First-principles data

* molybdenum disilicide (MoSi$_2$) (space group I4/mmm, #139), Zr substituting for Si (Zr$_\text{Si}$): r2SCAN (remark: not checked against measurements) ΔE$_f$ relative to the most stable Zr site (Mo-rich limit set by E$_f$ = 0 for a native defect) 0.00 eV, ΔE$_f$ relative to the most stable Zr site (Si-rich limit set by E$_f$ = 0 for a native defect) 5.94 eV, ΔE$_f$ relative to the most stable Zr site (midpoint chemical potentials) 1.51 eV